Task: estimate the r2SCAN result for an excess boron atom in a-Ti35Si22N43 (mean over configurations, highest saddle point along the easiest infinite (percolating) pathway) (remark: a learned potential made the glass).
Answer: minimum B–host separation 1.74 Å and CN of B 4.7